Simulation summary

Crystal & Space group & Case & Method & WF [eV] & observed \\
\hline
WC-type vanadium nitride(11$\bar{2}$0) surface & P$\bar{6}$m2 & 6.9 Å thick film & DFT-PBE & 4.1 & VN (Fm-3m): work function 3.56 eV \\
GaS & - & Sn substituting for Ga in a sheet, 1 in 18 & DFT-PBE & 4.3 & - \\